First-principles data

Crystal & Space group & System & Method & Remark & Result \\
\hline
fluorinated rutile SnO2(110) (9.3 F/nm²) & - & reaction Sn* + 4 F* + CO(g) → Sn vacancy + SnF4(CO)(g) at a top Sn atom (originally bonded to 5 O and 1 F), 1.29 nm² cell & RPBE//r2SCAN+rVV10 & not checked against measurements; sensitive to the slab's thickness & overall reaction energy per atom removed 2.58 eV \\
MoO2Cl2 + GeH4 → MoH(O)2Cl + GeH3Cl TS (ligand exchange, gas phase) & - & singlet path & ωB97X-D3(BJ) & - & Mo-Cl distance (breaking bond) 2.48 Å; Mo-Cl Mayer bond order (breaking bond) 0.62; Ge-H distance (breaking bond) 1.81 Å; Ge-H Mayer bond order (breaking bond) 0.36; Mo-H distance (forming bond) 1.78 Å; Mo-H Mayer bond order (forming bond) 0.53 \\
HfZrO4 & Pc & C on O's site next to La on Hf's site, polar orthorhombic phase, Hf and Zr in alternate (001) planes, charge 0, spin 1/2, on the O site with 2 Hf and 2 Zr at a mean 2.19 Å, about C1 symmetry, nucleus: C with 1 O at 1.40 Å, 2 Zr at 2.15 to 2.59 Å, 1 Hf at 2.17 Å and 1 La at 2.58 Å, part of the defect and with the most spin & hybrid DFT (HSE06) & this charge is never the stable one & isotropic ¹³C hyperfine coupling a 36.4 MHz; axial ¹³C hyperfine coupling b (A∥ = a + 2b) 55.3 MHz; net spin on the atom (in its Voronoi cell) 0.595 electrons; net s spin on the atom (in its PAW sphere) 0.015 electrons; net p spin on the atom (in its PAW sphere) 0.293 electrons \\
amorphous InGaZnO_x (In/Ga/Zn molar ratio 3/2/1) & - & O atom (bonded to 2 In, 1 Ga and 1 Zn at 1.93 to 2.17 Å), defect-free, quenched sample 3 & r2SCAN with semicore states & such values missed their lab check; a learned potential made the glass & quadrupole coupling C_Q of ¹⁷O 2.64 MHz \\
baddeleyite-type HfO2 & - & F-Ti pair (FO–TiHf), charge -1, spin 1, on the O site with 3 Hf at a mean 2.08 Å, about C1 symmetry, nucleus: O with 3 Hf at 2.09 to 2.18 Å and 1 Ti at 2.21 Å, 2.21 Å from the atom with the most spin & hybrid DFT (HSE06) & - & principal ¹⁷O hyperfine value (smallest in size) 1.16 MHz; principal ¹⁷O hyperfine value (middle in size) 2.16 MHz; principal ¹⁷O hyperfine value (largest in size) 3.64 MHz; core-polarization part of the isotropic ¹⁷O hyperfine coupling 0.28 MHz \\
Mo3Al & Pm-3n & Bi migration by the vacancy mechanism, on Mo's site, paired with a vacancy of Mo & optB86b-vdW on r2SCAN geometries & not checked against measurements & solute-vacancy binding energy (positive if they attract) 2.31 eV \\
beta-Ga2O3 & - & Ca-Cl pair (CaGa–ClO), charge +2, spin 1, on the Ga site with 4 O at a mean 1.84 Å and the O site with 3 Ga at a mean 1.91 Å, about C1 symmetry, nucleus: O with 2 Ga at 1.89 to 2.00 Å and 1 Ca at 2.18 Å, with the most spin & r2SCAN on HSE06 geometries & in a test radical the isotropic part was over 25% off the all-electron value & isotropic ¹⁷O hyperfine coupling a -46.3 MHz; axial ¹⁷O hyperfine coupling b (A∥ = a + 2b) -55.0 MHz \\
(101) surface of α-cristobalite SiO2 with a single-silanol density of 4.9 nm⁻² & - & O atom (in C3H9O5Si; bonded to C and Si; accepting an H bond from O; one of 2 alike) of the adsorbed product of the step O-SiMe(OMe)2* + O3 → O-Si(OMe)2(OOOMe)* (earlier: SiMe(OMe)3 binds at O-H and loses OMe as MeOH), coverage 0.61 per nm² & PBEsol ΔSCF on r2SCAN+rVV10 geometries & not checked against measurements; the product may have lower forms & core-level O 1s binding-energy shift (relative to O bonded to C and Si in gaseous SiMe(OMe)3) 0.64 eV \\
H interstitial near the interface of a-SiO2 and the (010) face of β-phase Ga2O3 & - & 1.6 Å into the amorphous SiO2 from interface 2, bonded to 1 O at charge +1, bonded to 1 Ga at charge -1 & hybrid DFT (HSE06) & one site in one model; includes a wider rearrangement of the stack; its depth differs with its charge; this method missed its lab check; includes rebonding & mass-weighted displacement ΔQ between the charge states (+1/-1) 14.9 amu^½ Å \\
reaction NiCp(NO)* → Ni(NO)* + (Cp)* on Ni-terminated δ-Ni2Si(100) (axes b < a < c) precovered with 7.6 H per nm² & - & 1.05 nm² cell & harmonic transition-state theory on rev-vdW-DF2 & this method missed its lab check on clean surfaces' barriers; the layer rearranges into a higher form than its reference, and a lower one may exist; the barrier may be too high, as the path starts above the reactants' lowest state; may be too fast, as any rise to the separated fragments isn't counted & log10 of the forward rate constant in s⁻¹ (200 °C) -3.0; log10 of the forward rate constant in s⁻¹ (300 °C) -0.3; log10 of the forward rate constant in s⁻¹ (400 °C) 1.7 \\
initially bare NbN(100) after substitution of 7.7 N/nm² by O & - & reaction N(surface) + H2O(g) + 1/2 H2(g) → O(surface) + NH3(g), 0.78 nm² cell & rev-vdW-DF2//r2SCAN+rVV10 & not checked against measurements; a rebuilt layer, which a real surface needn't reach & mean reaction energy (from zero up to this coverage) -0.28 eV; mean reaction energy (from 5.2 per nm² up to this coverage) -0.40 eV \\
AlN(0001), with OH on three in four of the top Al atoms and H2O on the rest & - & Cl atom (in ClH2Si; bonded to Si; accepting 2 H bonds from O) of reacted SiH2Cl2 (split into ClH2Si (on O) and Cl (with no bond to the surface)), coverage 1.00 per nm² & r2SCAN ΔSCF on r2SCAN+rVV10 geometries & its lab check passed, but had no case like this; the slab has an unscreened polarization field; the surface is metastable, as it has a lower form; the slab's own field lowers the top's lines by roughly 0.55 eV against the substrate's; other products may be lower & core-level Cl 2p3/2 binding energy (from the vacuum level of the adsorbate-free surface, calibrated to one measured line) 204.36 eV \\
α-Al2O3 & #167 & Ca-N pair (CaAl–NO), charge +1, spin 1/2, about C1 symmetry, nucleus: O with 3 Al at 1.85 to 2.13 Å, 2.18 Å from the atom with the most spin & DD-PBE0 on HSE06 geometries & this charge is never the stable one & isotropic ¹⁷O hyperfine coupling a -102 MHz; axial ¹⁷O hyperfine coupling b (A∥ = a + 2b) -41.3 MHz; quadrupole coupling eQVzz/h of ¹⁷O 3.52 MHz; net spin on the atom (in its Voronoi cell) 0.242 electrons \\
amorphous InGaZnO_x (In/Ga/Zn molar ratio 1/1/2) & - & Zn atom (bonded to 5 O; 3.57 Å from the defect) at interstitial H (charge -1; as H on metal; nearest metals Zn at 1.8 Å, Zn at 1.8 Å, Zn at 2.5 Å, Zn at 2.7 Å and In at 3.0 Å) & DFT (r2SCAN) & such values missed their lab check; a learned potential made the glass; usually not the lowest form at this charge & quadrupole coupling C_Q of ⁶⁷Zn -22.3 MHz; field-gradient asymmetry η 0.61 \\
amorphous In-Ga-Zn oxide (In:Ga:Zn = 2:1:3) & - & Zn atom (bonded to 4 O; 3.86 Å from the defect) at an O vacancy holding two H (charge 0; as two H on metals; the missing O was bonded to 3 In and 1 Zn; nearest metals In at 2.0 Å, In at 2.1 Å, Zn at 2.5 Å, In at 2.6 Å and Zn at 3.2 Å) & DFT (r2SCAN) & not checked against measurements; a learned potential made the glass; with the core hole its sign may differ & initial-state Zn 1s binding-energy shift (relative to its element's mean in the defect-free film) -0.21 eV; initial-state Zn 1s binding-energy shift (relative to the same atom without the defect) -0.02 eV \\
ZB GaAs & - & As-Mg pair (AsGa–MgGa), charge +1, atom: Mg with 4 As at 2.52 to 2.59 Å, part of the defect & r2SCAN ΔSCF & such values missed their lab check, which had only other elements; one k-point can split like atoms by about 0.3 eV; the frozen core may make Mg's shifts 10 to 20% too large & core-level Mg 2p binding-energy shift (relative to Mg on Ga's site at charge -1) 0.54 eV; initial-state part of the Mg 2p shift (relative to Mg on Ga's site at charge -1) 0.54 eV; final-state (screening) part of the Mg 2p shift (relative to Mg on Ga's site at charge -1) 0.00 eV \\